Calculated properties

[r²SCAN] Mg2Sc2Ag3 in R-3m, (0001) surface, 7.1 Å film: specific surface energy = 0.78 J/m²
[r²SCAN] Pd2ThGe2 in I4/mmm, (100) facet, slab thickness = 8.5 Å: specific surface energy = 1.54 J/m²